Computed values

compound, space group, case, theory, remark, result
C6H8Cl2N2Pd, "P2/c, No. 13", "+2% (010) biaxial strain, out-of-plane dimension fixed", r²SCAN+rVV10, -, calculated band gap 1.65 eV
Mn3N2, "I4/mmm, No. 139", uniaxial [001] strain of +3%, DFT (PBEsol), not the ground state, net magnetic moment 1.33 μB per atom
V6MnCo, "Amm2, No. 38", -, HSE06 hybrid DFT, -, calculated band gap 0.00 eV
Ni3Pb, "Pm-3m, No. 221", -, RPA@r²SCAN, -, formation energy 0.10 eV per atom
wurtz-kesterite Ag2ZnSiS4, -, uniaxial [001] strain of +0.5%, HSE06 hybrid DFT, -, mean electron effective mass 0.23 electron masses
Ti2Mn2Ir2GaAl, "P-4m2, No. 115", at the lattice parameters of Ti2Mn2Co2GaAl, DFT-LDA, -, density of states within about 0.2 eV of the Fermi level 0.829 states/eV per atom; spin polarisation near the Fermi level -61.03 %; largest spin moment on one atom 0.798 μB; magnetocrystalline anisotropy (positive for an easy axis) 0.000 meV/atom; magnetocrystalline anisotropy per volume (positive for an easy axis) 0.005 MJ/m³; orbital moment of the most magnetic element 0.073 μB
Sc4RuAu2Ga, R-3m, -, AM05, -, density of states within about 0.2 eV of the Fermi level 0.646 states/eV per atom
Ca2Ir4InGe3, P-4m2, -3.6% uniaxial strain along [001], r²SCAN+D3(BJ), -, "density of states within about 0.2 eV of the Fermi level 0.412 states/eV per atom; energy relative to the unstrained cell 7.643 meV/atom; uniaxial stress, positive in tension -3.832 GPa"
BaPtSi3, "I4mm, No. 107", biaxially strained by -3% in the (001) plane, WC, -, volume 18.7 Å³ per atom
YbAg2P2, "P-3m1, No. 164", at the lattice parameters of YbZn2P2, MACE-MPA-0 (machine-learned potential), -, elastic constant C44 40.14 GPa; Poisson's ratio (Hill average) 0.356; longitudinal speed of sound in a polycrystal 4.252 km/s; transverse speed of sound in a polycrystal 2.010 km/s; elastic Debye temperature 252.5 K
Cu7Ag, "P-6m2, No. 187", biaxially strained by +1.5% in the (10-10) plane, DFT (PBEsol), -, "density of states within about 0.2 eV of the Fermi level 0.343 states/eV per atom; energy relative to the unstrained cell 2.918 meV/atom; mean in-plane stress, positive in tension 2.579 GPa"
Mg2Ti2Ir2InAl, "P-4m2, No. 115", biaxially strained by -1% in the (001) plane, r2SCAN meta-GGA, -, calculated band gap 0.80 eV